According to ωB97X-D3(BJ), the transition state of the gas-phase protolysis Ru(MeCp)2 + HCl → Ru(MeCp)Cl + MeCpH (singlet path; MeCpH: 1-methylcyclopentadiene) has a breaking Ru–C bond length of 2.17 Å, an order of the breaking ruthenium-carbon bond from Mayer analysis of 2.06, a breaking H–Cl bond length of 2.13 Å, an order of the breaking hydrogen-chlorine bond from Mayer analysis of 0.16, a r(Ru–Cl) for the bond being formed of 3.30 Å and a forming-bond Ru-Cl Mayer BO of 0.19.
According to ωB97X-D3(BJ), the transition state of the gas-phase protolysis Ru(C2H5)Cp(CO)2 + CH3CH2OH → Ru(CH3CH2O)(C2H5)(CO)2 + CpH (on the S = 0 spin surface) has a breaking Ru–C bond length of 2.49 Å, an order of the breaking ruthenium-carbon bond from Mayer analysis of 0.70, a breaking H–O bond length of 1.39 Å, an order of the breaking hydrogen-oxygen bond from Mayer analysis of 0.25, a r(Ru–O) for the bond being formed of 2.04 Å and a forming-bond Ru-O Mayer BO of 0.46.
According to ωB97X-D3(BJ), the gas-phase reaction Ru(cyclo[CHCHCHCHN])(EtCp) + Si(NH2)4 → Ru(cyclo[CHCHCHCHN])(NHSi(NH2)3) + EtCpH (second reactant: a molecular model of an amino group; surface modeled: silicon nitride; EtCpH: 1-ethylcyclopentadiene) has a bond length r(Ru–C) (reactant 1, reacting bond) of 2.16 Å, a BO_Mayer(Ru–C) of the reacting bond in reactant 1 of 2.51, an atomic charge of Ru in the first reactant from Hirshfeld population analysis of 0.31 e, a H–N bond length (reacting bond, second reactant) of 1.01 Å and a MBO of the reacting H–N bond in reactant 2 of 0.95.